Computed values

Calculations on the reaction AlMe2(OiPr) → AlC4H10O* + CH3* (AlMe2(OiPr) = isopropoxodimethylaluminium) at a full inhibitor layer of bis(dimethylamino)dimethylsilane (bound by SiMe2(NMe2)2 → SiC4H12N* + C2H6N*; 1.3 per nm²), less one molecule per cell, on clean W(110) surface (A = 1.48 nm², P = 10 Pa) with transition-state theory on optB88-vdW//r²SCAN+rVV10 (remark: not checked against measurements; with estimated vibrations) yield a log10 of the rate constant of the reaction from the adsorbed state in s⁻¹ (250 °C) of 12.3.
With r²SCAN on r²SCAN+rVV10 geometries, we obtain for reacted SiH3 (split into SiH2 (on O and Ru) and H (on Ru)) on 0.25 ML O(hcp)/Ru(0001)-(2×2) (at a coverage of 0.99/nm²) (remark: other products may be lower) a work function with the adsorbate of 5.30 eV.
Calculations on AuCu3-type ScIn₃ with PBEsol + Boltzmann transport with electron-phonon scattering (remark: the same calculation in r2SCAN missed its lab check on Hall coefficients for a constant mean free path) yield an ordinary weak-field Hall coefficient at 295 K (negative if electron-like) of -3.53 ×10⁻¹⁰ m³/C and a phonon-limited Hall mobility at 295 K of 25 cm²/(V s).
With r²SCAN+rVV10, we obtain for one Fe atom on a perfect hexagonal SiO₂ bilayer sheet without a substrate (adsorbed state, relaxed) (remark: this method missed its lab check) a distance from the sheet's mid-plane of 4.46 Å.
With r²SCAN, we obtain for a free-standing 1.06 nm thick (110) film of IrAl in Pm-3m (5 atomic layers, with 7.9 F atoms/nm² adsorbed in an ordered layer on the top face) a relaxed interlayer spacing (layers 1 and 2 from the top) of 2.162 Å, a relaxed interlayer spacing (layers 2 and 3 from the top) of 2.095 Å and a relaxed interlayer spacing (layers 3 and 4 from the top) of 2.113 Å.
Calculations on aniline adsorbed on α-cristobalite SiO2(101) with 2.4 OSiMe3 and 2.4 OH per nm² (not dissociated, surface concentration 0.61E14 cm-2) with RPA+rSE@PBEsol//r²SCAN+rVV10 (remark: not checked against measurements; distant slab atoms move, so it may depend on the cell's size; one of several forms of this termination) yield an adsorption energy (negative if bound) of -0.82 eV.
Calculations on wurtzite AlN with Mg on 18.8% of the cation sites and compensating vacancies on 6.25% of the N sites (σ = 0, single SQS configuration, Al₃₉Mg₉N₄₅) with r²SCAN (remark: the same calculation in r2SCAN+rVV10 missed its lab check) yield an optical permittivity perpendicular to c of 4.40 and an optical permittivity along c of 4.69.
With rev-vdW-DF2, we obtain for Rh(C2H4)2Cp adsorbed on Rh(111) precovered with 1.3 (Cp) per nm² (simulation cell of 1.57 nm² in the surface plane) (remark: this method missed its lab check on clean surfaces) a formation energy (against Rh(C2H4)2Cp(g)) of -1.09 eV and a change in adsorption energy from the clean surface (positive if weaker) of 0.32 eV.
Calculations on MoCl5 adsorbed on a full inhibitor layer of aniline (bound by aniline → C6H6N* + ½ H2; 2.0 per nm²) on clean Co(0001) surface (lateral cell area: 1.47 nm²) with transition-state theory on optB88-vdW//r²SCAN+rVV10 (remark: not checked against measurements; the inhibitors move aside, over an unknown barrier; with estimated vibrations) yield a Arrhenius activation energy of molecular desorption (400 °C) of 3.13 eV, a log10 of the rate constant of molecular desorption in s⁻¹ (250 °C) of -12.2, a log10 of the rate constant of molecular desorption in s⁻¹ (400 °C) of -5.5 and a log10 of the rate constant of molecular desorption in s⁻¹ (550 °C) of -1.2.
Calculations on the second transition state in the aqueous cleavage of the B-N bond of B(OH)2-NHBH2 (a cluster model of boron nitride) by water (3 further explicit waters, in pure water, associative path; at this point: B-N breaks and 4 H transfers) with B3LYP-D4/C-PCM yield a B-N distance (bond to the leaving group) of 1.615 Å and a magnitude of the imaginary frequency of 871 cm-1.
With r²SCAN+rVV10, we obtain for an isolated slab with 6 metal-atom layers built from bulk P21/c HfO₂ in the (1̄11) orientation (p(2×1) cell, clean slab) (remark: not checked against measurements; the k-mesh can miss a band edge) an electron affinity (from the bulk band edge, mean of both faces) of 2.73 eV.
Calculations on ruthenium at an interstitial site (Ruᵢ) in α-Al₂O₃ in No. 167 (overall spin moment 1 μB when the defect charge is -1, 0 μB when it is -2) with HISS + one-dimensional multiphonon theory with HSE06 coupling (remark: one charge is never the lowest (negative U); such values missed their lab check badly, and real capture can be far faster) yield a direct multiphonon capture cross-section at 300 K (electron capture at charge -1) of 2.4e-16 cm².
Calculations on an F atom (bonded to C; one of 6 alike) of intact adsorbed hexafluoroacetylacetone (enol) on Mo(110) with half a monolayer of O adsorbed at three-fold hollows in a (2×1) pattern (at a coverage of 0.89/nm²) with PBEsol ΔSCF on r²SCAN+rVV10 geometries (remark: not checked against measurements; at best metastable, as a reacted form is lower) yield a core-level F 1s binding-energy shift (relative to F bonded to C in gaseous Hhfac, 1.32 Å from its heavy neighbour, after adding the adsorbate-free surface's work function) of -1.80 eV.
With one-shot HSE06 on r²SCAN+rVV10 orbitals and geometries, we obtain for a substrate-free Hf₀.₅Zr₀.₅O₂ film 6 cation layers thick, cut parallel to the (100) plane of the non-polar Pbcn crystal (indexing cell: 4.9 × 5.7 × 5.2 Å, cation order: alternating Hf/Zr planes, H₂O coverage: 1 per 30 Å² cell on each face) (remark: the same calculation in r2SCAN+rVV10 missed its lab check) a surface energy (mean of both faces, relative to the crystal and free H2O at 0 K) of 0.92 J/m2 and an energy change from the bare film (per H2O taken up, negative if favorable) of -1.791 eV.
With LAK on r²SCAN geometries, we obtain for an O atom (bonded to 1 In, 1 Ga and 1 Zn; to 1 In and 2 Ga without the defect; 2.22 Å from the defect) at an O vacancy (charge +2; the missing O was bonded to 3 In and 1 Zn; nearest metals Zn at 1.7 Å, In at 2.2 Å, In at 2.3 Å, Ga at 3.1 Å and Ga at 3.3 Å) in amorphous InGaZnO4 (remark: such values missed their lab check; a learned potential made the glass; includes a lasting rearrangement of the glass) a quadrupole coupling C_Q of ¹⁷O of -4.36 MHz.
With ωB97M-V//ωB97X-D3(BJ), we obtain for gaseous TaCl2I (name: dichloroiodotantalum) (remark: not checked against measurements; a ground state's spin is unsure) a vertical ionization energy of 7.63 eV, an adiabatic ionization energy of 7.43 eV and an adiabatic electron affinity of 1.63 eV.
Calculations on aluminum-site phosphorus (PAl) in AlN (charge state +2, free-carrier scattering neglected, defect concentration 1 × 10²⁰ cm⁻³, directionally averaged) with r²SCAN + T-matrix and Boltzmann transport (remark: this method missed its lab check on dopants that give free carriers; the defect's scattering is probably a little low) yield a reduction of the lattice thermal conductivity at 300 K of 24 % and an added thermal resistivity at 300 K of 0.93 m K/kW.
With r²SCAN+rVV10, we obtain for one Ni atom on free-standing nanoporous graphene with a F-terminated one-ring pore (6 C atoms removed, 6 rim atoms each bonded to one F) (remark: not checked against measurements; a trap on the path costs more to leave) a barrier to pass through the sheet from where it lands of 0.96 eV.
Calculations on polar orthorhombic (Pca21) ZrO2 with Ga on 12.5% of the cation sites and F on 6.25% of the anion sites (stress-free, one quasi-random Zr28Ga4O60F4 cell) with r²SCAN+rVV10 yield an effective coordination number of Ga of 5.1, a mean bond length of Ga of 1.972 Å, an effective coordination number of Zr of 6.4, a mean bond length of Zr of 2.131 Å, an effective coordination number of O of 3.2 and a mean bond length of O of 2.108 Å.
Calculations on Bᵢ diffusion in monoclinic Ga₂O₃ (path: the lowest for long-range travel along one line, charge +3) with GGA-PBEsol (remark: not checked against measurements) yield a migration barrier of 1.04 eV.
Calculations on tungsten-site potassium (KW) in 2H-WSe₂ with r²SCAN+rVV10 with HSE06 band edges yield a transition level above valence band (-1/-2) of 0.89 eV and a transition level below conduction band (-1/-2) of 0.62 eV.
Calculations on a molybdenum adatom on niobium (100) with GGA-PBEsol (remark: the same calculation in r2SCAN+rVV10 missed its lab check on metal adatoms) yield an adsorption energy from the free atom (negative if bound) of -6.969 eV.
With HSE06, we obtain for Ca₃Ir₄Ge₄ in No. 217 (r2SCAN lattice parameters and atomic positions) a mean Fermi velocity of 3.26 ×10⁵ m/s.
With ωB97M-V/SMD//B3LYP-D4, we obtain for HCl-mediated Si–O bond scission in the SiO₂ model cluster Si(OSiH₃)₂F-OSiH₃ in water (with 3 extra water molecules treated explicitly, 1 mol L⁻¹ preassembled etchant, via an associative pathway) (remark: this method missed its lab check) a Gibbs energy barrier at 25 °C (largest rise from the reactants or any minimum reached first) of 87.9 kJ/mol and a log10 of the Eyring rate per bond in s⁻¹ (25 °C, 1 mol/L of preassociated etchant) of -2.6.
With ωB97M-V/SMD//B3LYP-D4, we obtain for the first transition state in the aqueous cleavage of the Si-B bond of SiH2(OH)-BH3⁻ (a cluster model of boron-doped silicon) by OH⁻ (3 further explicit waters, etchant at 1 mol/L, direct path with no adduct; at this point: H transfer) (remark: continuum solvation is poor at so high a charge) a Si-B Wiberg bond order (bond to the leaving group) of 0.87, an intrinsic atomic orbital charge on the central Si of 1.01 e and an intrinsic atomic orbital charge on the leaving B of -0.64 e.
Calculations on gaseous IrOCl3⁻ (doublet, anion of: trichlorooxoiridium) with ωB97X-D3(BJ) (remark: a ground state's spin is unsure) yield a lowest Hirshfeld spin population on one Cl atom of -0.01 and a highest Hirshfeld spin population on one Cl atom of 0.04.
With ωB97M-V with measured sublimation enthalpies and rev-vdW-DF2's formation energy of the solid, we obtain for the reaction Nb(CH3O)5(g) + 2 SiH3CH3(g) → NbSi2(s) + 5 HCHO(g) + 9/2 H2(g) + 2 CH4(g) (remark: this method missed its lab check) a reaction enthalpy at 298 K of 5.21 eV.
Calculations on zinc blende AlN doped with 50% Lu on the cation sites (σ = 0, single SQS configuration, Al₂₄Lu₂₄N₄₈) with r²SCAN (remark: not checked against measurements) yield an energy relative to the wurtzite phase of 142.5 meV per formula unit.
With harmonic transition-state theory on rev-vdW-DF2, we obtain for CH₂N(CH₂)CHC(CH₂)O* → CH₂NCHC(CH₂)O* + CH₂* on Cu(111) (remark: this method missed its lab check on barriers) a log10 of the forward rate constant in s⁻¹ (200 °C) of -0.5, a log10 of the forward rate constant in s⁻¹ (300 °C) of 2.1, a log10 of the forward rate constant in s⁻¹ (400 °C) of 3.9 and a log10 of the backward rate constant in s⁻¹ (300 °C, per site at unit coverages) of 5.4.
With LAK on r²SCAN geometries, we obtain for a Zn atom (bonded to 4 O; 3.32 Å from the defect) at interstitial H (charge -1; as a hydroxyl; nearest metals Zn at 2.4 Å, Zn at 2.4 Å, In at 2.6 Å, Zn at 2.7 Å and Zn at 2.7 Å) in amorphous indium gallium zinc oxide with an atomic ratio of In:Ga:Zn = 1:3:6 (remark: such values missed their lab check; a learned potential made the glass; metals trap two of the electrons, and in HSE06 such forms are almost never as stable as charge +1) a quadrupole coupling C_Q of ⁶⁷Zn of -17.3 MHz.
With r²SCAN+rVV10, we obtain for rutile TiO2 ((110) film strained 25% of the way to the lattice of IrO2, space group P42/mnm, the ideal rutile cell's axes a ≤ b) (remark: not checked against measurements; functionals disagree on whether it's polar; its symmetry isn't settled; one mode may be slightly unstable; undoped rutile TiO2 comes out much too soft) an ionic polarization from formal charges of 0.0 μC/cm².
With LAK + Boltzmann transport with a constant mean free path, we obtain for BaCu₈As₄ in No. 87 (r2SCAN lattice parameters and atomic positions) (remark: the same calculation in r2SCAN missed its lab check; so anisotropic that a polycrystal's value can lie far from the mean) an apparent carrier density from the size of the mean Hall coefficient at 295 K of 1.69 ×10²² cm⁻³ and a Hall mobility at 295 K per nm of mean free path of 1.63 cm²/(V s).